| Crystal | Symmetry | Theory | Lightness (L*) | CIELAB a* (+ red, − green) | CIE b* | C* (CIELAB color) |
|---|---|---|---|---|---|---|
| BaPd$_{2}$In$_{2}$ | C2/m | r²SCAN | 81 | -1 | 16 | 16 |
| YPd$_{3}$S$_{4}$ | Pm-3n | r²SCAN | 69 | 4 | 2 | 5 |
| Ca$_{2}$Pd$_{3}$Si$_{5}$ | Ibam | r²SCAN | 76 | 2 | 7 | 7 |
| Mg$_{2}$Pd$_{5}$Ag | I4/mmm | r²SCAN | 81 | 0.00 | 1 | 1 |
| La2InSi2 | P4/mbm | r²SCAN | 79 | -2 | 6 | 6 |
| Ta6MnIn | Pm-3 | r²SCAN | 83 | 1 | 6 | 6 |
| Sc$_{5}$Ru$_{4}$Ga | P4/mmm | r²SCAN | 72 | -4 | 3 | 5 |
| Rh$_{2}$PtSb | P4/mmm | r²SCAN | 85 | -1 | 2 | 2 |
| V3WFe2 | P4/mmm | r²SCAN | 80 | 0.00 | 1 | 1 |
| CaPd2Bi3 | Pmc21 | r2SCAN+rVV10 | 81 | 0.00 | 5 | 5 |
| La$_{2}$Pt$_{4}$ZnAs$_{3}$ | P-4m2 | r²SCAN | 73 | 2 | 1 | 2 |
| MgPtIn$_{2}$ | Cmcm | r²SCAN | 79 | 0.00 | -1 | 1 |
| La2NiGe | Pnma | r²SCAN | 76 | 1 | 1 | 2 |
| BaSrCu$_{2}$Ge$_{2}$ | P-3m1 | r²SCAN | 81 | -6 | 17 | 18 |
| CaLaMgAl | F-43m | r²SCAN | 84 | -3 | -3 | 4 |
| Au$_{5}$Zn$_{3}$ | Cmmm | r²SCAN | 87 | 2 | 7 | 7 |